Computed values

Formula	Symmetry	Case	Functional	Remark	Result	experiment
rhombohedral ZrBi2PbO6	R3	R3 configuration, 40% heteroatomic pairs	DFT-LDA	-	energy relative to the R3 order with 100% unlike pairs -17.43 meV/atom	-
δ-TiN	-	(110) in-plane biaxial strain of +0.75%	DFT (r2SCAN)	-	density of states within about 0.2 eV of the Fermi level 0.411 states/eV per atom; mean Fermi velocity 7.298 10⁵ m/s	-
Pb2GeS3	P3m1	-	MACE-MPA-0 (machine-learned potential)	-	volume 24.8 Å³/atom	-
cinnabar-type HgSe	P3_221	-	PBE+D3(BJ)	-	lattice constant a 4.285 Å; lattice constant c 9.783 Å; density 8.953 g/cm³; mean distance to the nearest neighbour 2.563 Å	HgSe (tiemannite, F-43m): density = 8.266 g/cm³
spinel Fe2CdO4	Fd-3m	-	DFT-LDA	not the ground state	theoretical band gap 0.00 eV	band gap = 2.3 eV (n-type electrode)
GaSb	Cmcm	-	DFT (PBEsol)	-	density 6.980 g/cm³; mean distance to the nearest neighbour 2.836 Å; lattice constant a 5.646 Å; lattice constant b 6.251 Å; lattice constant c 5.163 Å; shortest distance from Ga to another atom 2.836 Å	GaSb (F-43m): density = 5.6 g/cm³
trigonal Ge3Si	P-3m1	+1.6% [0001] uniaxial strain	RPBE	-	volume 23.9 Å³/atom	-
tetragonal ZrHf3O8	P-42m	-	HSE06@PBE	-	theoretical band gap 6.39 eV	-
orthorhombic AlSc6YN8	Pmm2	-	DFT (PBE)	-	density 4.447 g/cm³; mean distance to the nearest neighbour 2.225 Å; lattice constant a 3.187 Å; lattice constant b 4.562 Å; lattice constant c 12.78 Å; mean distance from the Al site to its 6 nearest neighbours 2.197 Å	-
rhombohedral VCdN2	R-3m	-	MACE-MPA-0 (machine-learned potential)	-	formation energy -0.26 eV/atom	-
monoclinic Nb2Sn2PtS10	Cm	-	PET-OMAD-S+D3(BJ) (machine-learned potential)	-	lowest optical phonon at the zone centre (negative if imaginary) 43.08 cm⁻¹	-
CdY2S4 thiospinel	-	at 0.5 GPa	DFT-LDA	-	theoretical smallest direct gap 0.820 eV	-
Ru3PtRh2	P3m1	-	DFT (PBEsol)	-	density of states at the Fermi level 1.158 states/eV per atom	-
breithauptite (NiSb)	P63/mmc	+2% biaxial strain in the (0001) plane, other dimensions held	PET-MAD-S 1.6 (machine-learned potential)	without LO-TO splitting	highest zone-center phonon frequency 247 cm-1	-
triclinic V4AgLuO12	P-1	(001) in-plane biaxial strain of +1%	PBEsol+U	doubtful	mean electron effective mass 3.16 m_e	-
cubic ZnMn3Te4	P-43m	cell parameters taken from ZnCd3Te4	DFT (r2SCAN)	-	largest spin moment on one atom 4.486 μB	-